When the monoclinic Y2ScIn3Se6(010) surface (C2/m) (12.0-Å-thick slab) is calculated with HSE06, the average nearest-neighbor distance is 2.846 Å, the vertical distance between the film's topmost and bottommost nuclei is 10.15 Å and the shortest interatomic contact is 2.698 Å.

We ran LDA on the orthorhombic MgZnO2(100) surface (Pmma) (19.1-Å-thick slab) (remark: doubtful: it includes the strain energy of another functional's geometry) and found that its specific surface energy is 1.1 J/m^2.

When Bi substituting for Te (site 1 of 4) in PtSTe (Pm) (1 in 8) is calculated with HSE06+D3(BJ), the substitution energy E_sub is 0.1 eV.

We ran r²SCAN+SOC on Cu substituting for Ni in PdNi2Ge4 (R-3m) (1 in 8) and found that its density of states within about 0.4 eV of the Fermi energy is 0.337 states/eV per atom.

When the tetragonal YBiV2O8(100) surface (I-4m2) (3.6-Å-thick slab) is calculated with LDA+U, the ionization potential is 7.3 eV.

We ran HSE06 on a vanadium-on-ruthenium substitution in rhombohedral Ba2LaRuO6 (R-3) (1 in every 4 substituted) (remark: not the ground state; doubtful: it includes the strain energy of another functional's geometry) and found that its substitution energy E_sub is -4.3 eV.

We ran optPBE-vdW on monoclinic Y2VIrRh2 (C2/m) and found that its average volume per atom is 18 Å³ per atom.

We ran LDA on a nitrogen-on-phosphorus substitution (site 3 of 3) in monoclinic Ga8P3As5 (Cm) (1 in every 6 substituted) and found that its computed energy separation between the highest filled and lowest empty states is 0.042 eV.

We ran HSE06 on a manganese-on-zinc substitution (site 3 of 4) in orthorhombic MgZn2O3 (Amm2) (1 in every 8 substituted) (remark: doubtful: it includes the strain energy of another functional's geometry) and found that its substitution energy E_sub is -0.8 eV.

We ran vdW-DF-C09 on a magnesium-on-titanium substitution (site 2 of 2) in rhombohedral Ti4TaV3C4 (R3m) (1 in every 8 substituted) and found that its density of states within about 0.4 eV of the Fermi energy is 0.741 states/eV per atom.

When Pd substituting for Hg in β-HgS (F-43m) (1 in 16) is calculated with r2SCAN, the substitution energy E_sub is 1.1 eV.

We ran HISS on the trigonal BaMgAsH(11-20) surface (P3m1) (6.8-Å-thick slab) (remark: doubtful: it includes the strain energy of another functional's geometry) and found that its specific surface energy is 0.8 J/m^2.

When a sheet of Hf3S2SeTe3 (Cm) (1 layer) is calculated with rVV10, the cleavage energy is 0.4 J/m^2.

We ran MS-B86bl on a neutral O interstitial in Ca5Sn2Sb (I4/mcm) (32-atom cell, from the pure elements) (remark: doubtful: it includes the strain energy of another functional's geometry) and found that its E_f is -5.2 eV.

When the tetragonal Rh3CoGa4(110) surface (P4/mmm) (10.5-Å-thick slab) is calculated with r2SCAN (remark: doubtful), the vacuum work function is 4.8 eV.

When a neutral Re-on-Zr antisite in a sheet of ZrReS4 (36-atom cell) is calculated with rev-vdW-DF2, the vacuum work function is 5.7 eV.

We ran r²SCAN+rVV10 on the neutral cobalt vacancy in tetragonal ScFeCo2C (P4/mmm) (cell size N_atoms = 30) (remark: doubtful) and found that its density of states within about 0.4 eV of the Fermi energy is 0.544 states/eV per atom, its spin polarization near the Fermi level is -5.76 %, its total spin magnetic moment of the cell is 12.14 μ_B and its maximum local spin moment is 1.794 μ_B.

When the neutral iron vacancy (next to 8 Fe) in tetragonal Fe5GaAl2 (I4/mmm) (cell size N_atoms = 32) is calculated with HSE06, the density of states within about 0.4 eV of the Fermi energy is 0.272 states/eV per atom, the spin polarization near the Fermi level is -18.94 %, the total spin magnetic moment of the cell is 47.49 μ_B and the maximum local spin moment is 2.988 μ_B.

We ran PBEsol on the hexagonal BaZnSi(11-20) surface (P63/mmc) (6.4-Å-thick slab) and found that its vacuum work function is 3.3 eV.

When oP10-CrB4 is calculated with PBEsol, the density of states within about 0.4 eV of the Fermi energy is 0.116 states/eV per atom, the G_VRH is 274.1 GPa, the Young's modulus E in the Hill approximation is 622.4 GPa, the polycrystalline Poisson's ratio ν (Hill average) is 0.135, the polycrystalline P-wave velocity is 12.17 km/s and the aggregate shear-wave velocity V_S is 7.904 km/s.

We ran HSE06 on the (11-20) surface of CdAlSbS (R3m) (8.5 Å film) and found that its electron affinity is 3.6 eV.

When a neutral interstitial oxygen atom in monoclinic MgCdSSe (Cm) (36-site supercell, all Δμ = 0 relative to the elemental phases) is calculated with MACE-MPA-0 (machine-learned potential), the E_f is -0.9 eV.

When the orthorhombic Sc2S2Se(100) surface (Immm) (14.9-Å-thick slab) is calculated with HSE12s (remark: doubtful: it includes the strain energy of another functional's geometry), the specific surface energy is 1.1 J/m^2.

We ran PBEsol on Cl substituting for F (2-fold site) in Rb2TiF5 (P4/mmm) (1 in 20) and found that its substitution energy E_sub is 2.7 eV.

We ran HSE06 on the neutral titanium vacancy (site 4 of 4) in trigonal Ti4CuAl5 (P3m1) (cell size N_atoms = 40) and found that its density of states within about 0.4 eV of the Fermi energy is 0.463 states/eV per atom.

We ran LDA on orthorhombic BeCd3Te2Se2 (Cmm2) and found that its ΔE_f is -0.4 eV atom⁻¹.

When a hafnium-on-gadolinium substitution (site 2 of 2) in hexagonal GdInO3 (1 in every 6 substituted) is calculated with DD-r²SCANH (remark: doubtful), the total spin magnetic moment of the cell is 35 μ_B and the maximum local spin moment is 6.803 μ_B.

When the neutral arsenic vacancy (site 2 of 2) in rhombohedral Y8SiAs4S3 (R-3m) (cell size N_atoms = 32) is calculated with optB88-vdW, the density of states within about 0.4 eV of the Fermi energy is 0.312 states/eV per atom.

We ran PBEsol on the monoclinic Mg3Hf2TiN6(100) surface (C2/m) (13.2-Å-thick slab) and found that its specific surface energy is 1.2 J/m^2.

When a (101) film of YNi2Cu4 (about 8 Å thick (on the ordered crystal's own axes)) is calculated with PBEsol, the density of states within about 0.2 eV of the Fermi energy is 0.656 states/eV per atom.

When the cubic Rh(001) surface (Fm-3m) (9.4-Å-thick slab) is calculated with optB88-vdW (remark: doubtful: it includes the strain energy of another functional's geometry), the specific surface energy is 2.7 J/m^2.

When the trigonal Cs2NaFeH6(11-20) surface (P-3m1) (9.2-Å-thick slab) is calculated with PBEsol (remark: doubtful: the gap is so narrow that the bands may be crossed or inverted), the computed bandgap is 0.1 eV.